Computed values

As_In in tetragonal silver indium sulfide (1 in 10) was studied in HSE06, where its ΔE_sub equals 2.7 eV.
Ca_Na in Na2AgP (Cmcm, No. 63) (1 in 16) was studied in MS1 (remark: doubtful: it includes the strain energy of another functional's geometry), where its ΔE_sub equals -0.4 eV.
Within PBEsol, Se_As (site 2 of 3) in ordered AlP0.25As0.75 (P3m1, No. 156) (1 in 12) is found to have a ΔE_sub of 0.4 eV.
Within HSE06, Pt_Pd in Mg2PdO4 (Cmmm, No. 65) (1 in 4) is found to have a ΔE_sub of -0.5 eV.